compound & symmetry & case & functional & remark & result \\
\hline
rhombohedral AlLaO3 & R-3c & vanadium dopant on an aluminum site, M_tot = 1 μ_B at q = +1, M_tot = 2 μ_B at q = 0 & DD-r2SCAN & the carrier changes its orbital on the way; such barriers missed their lab check, and real ones can be far lower & Marcus barrier height for electron trapping at the defect with charge +1 1.13 eV; nonradiative hole capture barrier in the Marcus approximation, charge state 0 before capture 0.84 eV \\
hexagonal La2O3 & - & carbon dopant on an oxygen site (CO), net spin moment: 1 μB for charge +3, 2 μB for charge +2, metastable defect configuration for charge +2 & HISS & one charge is never the lowest (negative U); a lower electronic state was found; the carrier changes its orbital on the way; the host also self-traps holes; such barriers missed their lab check, and real ones can be far lower & nonradiative hole capture barrier in the Marcus approximation, charge state +2 before capture 2.41 eV \\
m-O2Zr & - & vanadium dopant on a zirconium site, M_tot = 1 μ_B at q = 0, M_tot = 2 μ_B at q = -1 & HISS & the carrier changes its orbital on the way; such barriers missed their lab check, and real ones can be far lower & Marcus barrier height for electron trapping at the defect with charge 0 0.77 eV \\
β-Ga2O3 & C2/m & Ca on Ga's site next to a vacancy of Ga, on the Ga site with 4 O neighbours at a mean 1.84 Å and the Ga site with 4 O neighbours at a mean 1.84 Å, net spin 4 μB at charge +2 and 3 μB at charge +1, in a metastable form at charge +1 & DD-r2SCAN & it has rearranged away from the named sites; one charge is never the lowest (negative U); the same atoms are lower as another defect; the spin is unsure; such barriers missed their lab check, and real ones can be far lower & Marcus barrier height for electron trapping at the defect with charge +2 1.16 eV \\
alpha-quartz O2Si & - & fluorine in an interstitial position (F_i), M_tot = 1 μ_B at q = 0, M_tot = 0 μ_B at q = -1 & DD-r2SCAN & such barriers missed their lab check, and real ones can be far lower & Marcus barrier height for electron trapping at the defect with charge 0 2.07 eV; nonradiative hole capture barrier in the Marcus approximation, charge state -1 before capture 0.28 eV \\
zinc-blende GeSi & F-43m & germanium vacancy adjacent to a boron dopant on a germanium site (VGe–BGe), ordered alloy, total magnetic moment 1 μB for q = 0 and 0 μB for q = -1 & HSE06 & the same atoms are lower as another defect; the spin is unsure; a lower electronic state was found; other motions may carry the capture; from an extrapolated curve; such barriers missed their lab check, and real ones can be far lower & Marcus barrier height for electron trapping at the defect with charge 0 0.11 eV \\
wurtzite OZn & P6_3mc & carbon dopant on an oxygen site (CO), net spin moment: 1 μB for charge +3, 0 μB for charge +2, metastable defect configuration for charge +3 & HSE06 & one charge is never the lowest (negative U); such barriers missed their lab check, and real ones can be far lower & Marcus barrier height for electron trapping at the defect with charge +3 0.09 eV; classical barrier to hole trapping by the defect in charge state +2, from configuration-coordinate curves 0.00 eV; nonradiative hole capture barrier in the Marcus approximation, charge state +2 before capture 0.00 eV \\
orthorhombic N2OSi2 & Cmc2_1 & phosphorus dopant on a silicon site (PSi), M_tot = 0 μ_B at q = -1, M_tot = 1 μ_B at q = -2 & HSE06 & it has rearranged away from the named sites; one charge is never the lowest (negative U); other motions may carry the capture; from an extrapolated curve; such barriers missed their lab check, and real ones can be far lower & nonradiative hole capture barrier in the Marcus approximation, charge state -2 before capture 1.92 eV \\
diamond cubic Si & Fd-3m & oxygen in an interstitial position adjacent to substitutional gold (O_i–Au_Si), M_tot = 0 μ_B at q = +1, M_tot = 1 μ_B at q = 0 & r2SCAN & such barriers missed their lab check, and real ones can be far lower & Marcus barrier height for electron trapping at the defect with charge +1 1.20 eV; classical barrier to hole trapping by the defect in charge state 0, from configuration-coordinate curves 0.03 eV; nonradiative hole capture barrier in the Marcus approximation, charge state 0 before capture 0.02 eV \\
rutile O2Sn & - & mercury dopant on a tin site (HgSn), M_tot = 2 μ_B at q = 0, M_tot = 1 μ_B at q = -1 & r2SCAN & such barriers missed their lab check, and real ones can be far lower & Marcus barrier height for electron trapping at the defect with charge 0 0.01 eV; classical barrier to hole trapping by the defect in charge state -1, from configuration-coordinate curves 0.04 eV; nonradiative hole capture barrier in the Marcus approximation, charge state -1 before capture 0.03 eV \\
wurtzite GaN & P63mc & Mn on Ga's site next to interstitial H, net spin 3 μB at charge +2 and 4 μB at charge +1 & HSE06 & the pair isn't bound at some charges; the carrier changes its orbital on the way; such barriers missed their lab check, and real ones can be far lower & Marcus barrier height for electron trapping at the defect with charge +2 1.83 eV; classical barrier to hole trapping by the defect in charge state +1, from configuration-coordinate curves 0.07 eV; nonradiative hole capture barrier in the Marcus approximation, charge state +1 before capture 0.07 eV \\
alpha-quartz GeO2 & P3121 & Mg on Ge's site, net spin 0 μB at charge 0 and 1 μB at charge -1, in a metastable form at charge -1 & HSE06 & it has rearranged away from the named sites; one vibration describes it poorly; from an extrapolated curve; such barriers missed their lab check, and real ones can be far lower & Marcus barrier height for electron trapping at the defect with charge 0 0.42 eV; nonradiative hole capture barrier in the Marcus approximation, charge state -1 before capture 1.11 eV \\